Computed values

Compound; Symmetry; System; Method; Remark; Result
LiTaCoAl; F-43m, No. 216; point defect Al_Ta⁰, 32-atom simulation cell, with respect to the elemental phases; DFT (LDA); doubtful: it includes the strain energy of another functional's geometry; ΔEf 0.6 eV
In2Ga2BAs5; I-4m2, No. 119; -; DFT (LDA); doubtful: it includes the strain energy of another functional's geometry; formation energy 0.0 eV per atom
Li4SrAs2; R-3m, No. 166; -; DFT-PBEsol; -; Debye temperature derived from elastic moduli 391.8 K
La3In2Ge; -; (10-10)-oriented film, roughly 9 angstroms thick, using the ordered phase's crystallographic axes, outermost indium atoms replaced by aluminum; DFT-HSE06; doubtful: this k-mesh is coarse for a metal; WF 2.8 eV
Fe2CoPtNi8; P2/m, No. 10; -; HISS; -; "density of states within about 0.4 eV of the Fermi energy 0.279 states/eV per atom; spin polarization near the Fermi level -37.58 %; largest atomic spin magnetic moment 3.408 μ_B"
BaSi2; P6/mmm, No. 191; -; r2SCAN+rVV10; -; density of states within about 0.4 eV of the Fermi energy 0.518 states/eV per atom
(101) Y3AgZn2 surface; P4/mmm, No. 123; t_film = 10.1 Å; vdW-DF2; -; density of states within about 0.2 eV of the Fermi energy 1.089 states/eV per atom
W11Mo5; Pm, No. 6; -; HISS; -; density of states within about 0.4 eV of the Fermi energy 0.313 states/eV per atom